DFT results

[r2SCAN+rVV10] SrLaAsSe in R3m: bulk elastic modulus = 56 GPa
[r2SCAN meta-GGA] Mg2Ir5InSi2 in P4/mbm: ρλ along the worst axis = 41.2 ×10⁻¹⁶ Ω m²
[r2SCAN meta-GGA] TaRhPtCu in I-4m2: mean atomic volume = 14.4 Å³/atom
[r2SCAN meta-GGA] Ba3ZnIn in P21/c: formation energy = -0.26 eV atom⁻¹
[r2SCAN meta-GGA] CaAu8In2 in C2/m: second-order elastic constant C11 = 92.0 GPa, second-order elastic constant C12 = 105 GPa, second-order elastic constant C13 = 85.9 GPa, second-order elastic constant C22 = 121 GPa, second-order elastic constant C23 = 103 GPa, second-order elastic constant C33 = 132 GPa
[r2SCAN meta-GGA] BaAu9Zn3 in C2/m: EFG V_zz (Ba) = 0.73 ×10²¹ V/m², EFG asymmetry (Ba) = 0.76, abs(C_Q) for Ba = 4.19 MHz, highest nuclear quadrupole resonance frequency of barium = 2.29 MHz
[r2SCAN+rVV10] LiTcO2F4 in P-421m: shortest Tc–O bond length = 1.66 Å, shortest Tc–F bond length = 1.87 Å, shortest Li–F bond length = 1.97 Å
[r2SCAN+rVV10] C11H13NO in P21: second-order elastic constant C44 = 7.8 GPa, second-order elastic constant C55 = 8.6 GPa, second-order elastic constant C66 = 6.7 GPa, second-order elastic constant C15 = 0.9 GPa, second-order elastic constant C25 = -1.8 GPa, second-order elastic constant C35 = 2.5 GPa
[r2SCAN+rVV10] NaGaBr2 in P4/mmm: mean atomic volume = 28.0 Å³/atom
[r2SCAN+rVV10] K2TbErSe4 in P2/m (remark: 4f levels left out): convex hull distance ΔE_hull = 0.0 meV/atom, ρ_calc = 5.29 g/cm³
[r2SCAN+U] Na2FeIrO6 in Cm: formation energy = -1.33 eV atom⁻¹
[r2SCAN+rVV10] Re2O7 in P212121: average QTAIM atomic volume of Re = 10.0 Å³, average QTAIM atomic volume of O = 14.9 Å³